WC run on Ag₂CaSiSTe₃ (space group No. 8) finished: calculated E_g (direct) = 1.261 eV
rev-vdW-DF2 run on MoW3S4Se4 (space group P1) (remark: doubtful: it includes the strain energy of another functional's geometry) finished: ΔH_f = -0.8 eV atom⁻¹